First-principles data

Formula  Space group  Case  Theory  Remark  Ionization potential [eV]
WSTe  -  nanosheet  HISS  -  5.4
Y$_2$PtTe  R$\bar{3}$m, No. 166  (11$\bar{2}$0)-oriented surface, d$_{slab}$ = 4.1 Å  r2SCAN meta-GGA  -  3.5
Sn2BiSbTe5  Cm  (010) surface, 6.2 Å film  DFT (PBEsol)  -  4.3
BaCaPb  P4/nmm, No. 129  (101)-oriented surface, d$_{slab}$ = 17.8 Å  DFT (PBEsol)  -  3.8
Mg$_2$ZnS$_2$Se  Cmc2$_1$, No. 36  (100)-oriented surface, d$_{slab}$ = 6.0 Å  HISS  -  6.7
GaAl$_2$P$_2$Sb  Cm, No. 8  (010)-oriented surface, d$_{slab}$ = 6.0 Å  HSE12s+SOC  -  5.8
Al$_2$AsBi  I$\bar{4}$2d, No. 122  (110)-oriented surface, d$_{slab}$ = 4.3 Å  HSE12+SOC  -  5.4
IrInO$_4$  P2/c, No. 13  (001)-oriented surface, d$_{slab}$ = 10.6 Å  HISS+SOC  -  7.7
Na$_2$InGaSe$_4$  I$\bar{4}$, No. 82  (100)-oriented surface, d$_{slab}$ = 13.4 Å  DFT (PBEsol)  -  5.6
Ti$_2$HgBr$_4$  C2/m, No. 12  (010)-oriented surface, d$_{slab}$ = 5.2 Å  DFT (PBEsol)  -  4.0
Rb$_2$TlBr$_3$  Immm, No. 71  (010)-oriented surface, d$_{slab}$ = 10.1 Å  HSE12  -  6.3
Pb$_3$S$_2$Se  C2/c, No. 15  (010)-oriented surface, d$_{slab}$ = 12.7 Å  sX-LDA  -  5.0
Au$_2$BrI  P4$_2$cm, No. 101  nanosheet, 4-layer slab  TASK  doubtful  3.0
CaIrO3-type magnesium metasilicate  -  (110)-oriented surface, d$_{slab}$ = 5.2 Å  HSE06 hybrid DFT  -  7.8
CdI$_2$ (cadmium diiodide)  -  nanosheet  HSE06 hybrid DFT  -  7.0
Cs2ThI6(0001) surface  P-3m1, trigonal  d_slab = 20.5 Å  HSE06 hybrid DFT  -  6.5